Calculations on a Si atom (bonded to 1 H at 1.75 Å and 4 C at 1.90 to 1.96 Å; bonded to the added H; 5.2 Å into the 4H-SiC from the interface) at interstitial H (charge -1; 3.8 Å into the 4H-SiC from the interface) in a stack of nitrided SiO2 layer on (11-20)-oriented 4H-SiC with HSE06 ΔSCF (remark: atoms' shifts narrowly missed their lab check; one small model of the interface; the frozen core made Si's shifts 12% too large in test molecules) yield an EB(Si 2p) − ⟨EB⟩(Si 2p inside defect-free 4H-SiC) of -0.58 eV.
With HSE06 ΔSCF, we obtain for a Si atom (bonded to 4 Si at 2.45 to 2.50 Å; 1.7 Å from the defect's centre; 3.4 Å into the Si from the interface) at a Si vacancy with added H (charge -1; 3.0 Å into the Si from the interface) in a stack of SiO2 on Si(001) (model 3) (remark: atoms' shifts narrowly missed their lab check; one small model of the interface; atoms move off their sites; the frozen core made Si's shifts 12% too large in test molecules) a Si 2p core-level shift relative to the same atom in the defect-free structure of -0.20 eV.